First-principles data

ωB97M-V//ωB97X-D3(BJ) run on gas-phase dissociation Hdmpd → (CH3)2CCHC(CH2)2 + H, parent molecule: 2,4-dimethyl-1,3-pentadiene (remark: not checked against measurements) finished: BDE at 0 K = 3.76 eV
ωB97M-V//ωB97X-D3(BJ) run on gas-phase dissociation Sn(NHMe)4 → Sn(NHMe)3 + NHMe (remark: not checked against measurements) finished: BDE at 0 K = 2.74 eV